compound & space group & case & functional & result & experiment \\
\hline
YNi4Al & Cmmm & - & r2SCAN & modulus of rigidity (G) 73.1 GPa; Young's modulus 189 GPa; Poisson ratio 0.29; crystal density 7.02 g cm⁻³; modulus of hydrostatic compression 151 GPa; Ranganathan–Ostoja-Starzewski anisotropy index 0.23 & - \\
KTl2MnCl6 & P-1 & - & r²SCAN+U+rVV10 & V/N 28.2 Å³/atom & - \\
antiperovskite Co3GaN & - & - & r2SCAN & net spin moment 0.65 μ_B/atom & - \\
Ti2CrMnIr2Al2 & P-4m2 & 193Ir Mössbauer spectrum & r2SCAN & ⟨δ⟩ relative to Ir metal 0.93 mm/s & - \\
BaMg4Ag2 & R-3m & - & r2SCAN & modulus of rigidity (G) 15.6 GPa; Young's modulus 41.0 GPa; Poisson ratio 0.31; crystal density 4.09 g cm⁻³; modulus of hydrostatic compression 35.5 GPa; Ranganathan–Ostoja-Starzewski anisotropy index 1.6 & - \\
Ni2IrGe & P4/mmm & - & r2SCAN & absorption cross section per unit volume of a small sphere in water from 400 to 700 nm 11 μm²/μm³; absorption cross section per unit volume of a small sphere in water from 700 to 1350 nm 3.2 μm²/μm³ & - \\
CrNi4Zn3 & P4/mmm & - & r2SCAN & E_f -0.18 eV/atom & - \\
MnFe3O5 & Cmcm & - & r²SCAN+U & largest local spin moment inside an integration sphere 4.15 Bohr magnetons; energy by which the best altermagnetic configuration is favored over the best non-altermagnetic one -12 meV per magnetic atom & - \\
Hf2Pd2In & P4/mbm & - & r2SCAN & modulus of rigidity (G) 58.3 GPa; Young's modulus 154 GPa; Poisson ratio 0.33; crystal density 12 g cm⁻³; modulus of hydrostatic compression 147 GPa; Ranganathan–Ostoja-Starzewski anisotropy index 0.15 & - \\
LaCrAsO & P4/nmm & - & r2SCAN & absorption cross section per unit volume of a small sphere in water from 400 to 700 nm 8.9 μm²/μm³; absorption cross section per unit volume of a small sphere in water from 700 to 1350 nm 11 μm²/μm³ & - \\
Zr3N2S & P63/mmc & - & r2SCAN & Zr 4d PDOS per atom integrated over occupied states 2.6; centre of gravity of the occupied Zr 4d states with respect to the Fermi energy -3.66 eV; N 2p PDOS per atom integrated over occupied states 4.1; centre of gravity of the occupied N 2p states with respect to the Fermi energy -5.22 eV; S 3p PDOS per atom integrated over occupied states 4.5; centre of gravity of the occupied S 3p states with respect to the Fermi energy -5.41 eV & - \\
Ba2YbReO6 & Fm-3m & - & r2SCAN & absorptive part of the interband relative permittivity at 0.5 eV 5.8; absorptive part of the interband relative permittivity at 0.75 eV 3.9; absorptive part of the interband relative permittivity at 1 eV 3.4; absorptive part of the interband relative permittivity at 1.25 eV 5.9; absorptive part of the interband relative permittivity at 1.5 eV 4.3; absorptive part of the interband relative permittivity at 2 eV 0.60 & - \\
AgAsOSe & P21 & - & r2SCAN & mean atoms-in-molecules (AIM) charge on Ag 0.33 e; mean atoms-in-molecules (AIM) charge on As 1.42 e; mean atoms-in-molecules (AIM) charge on O -1.22 e; mean atoms-in-molecules (AIM) charge on Se -0.53 e & - \\
FeIn2O4 & I41/amd & - & r²SCAN+U & V/N 13.0 Å³/atom & - \\
ZnGeAs2 & P-4m2 & - & r2SCAN & modulus of rigidity (G) 43.1 GPa; Young's modulus 107 GPa; Poisson ratio 0.24; crystal density 5.31 g cm⁻³; modulus of hydrostatic compression 69.8 GPa; Ranganathan–Ostoja-Starzewski anisotropy index 0.47 & ZnGeAs2 (chalcopyrite, I-42d): density = 5.32 g/cm³ \\
HfCl4 (hafnium(IV) chloride) & C2/c & - & r²SCAN+rVV10 & electron mass 6° off the c-axis 1.5 m_e; effective mass of electrons along the crystallographic b axis 2.7 m_e; electron effective mass m* along a direction tilted 6° from the reciprocal axis a* 3.9 m_e & - \\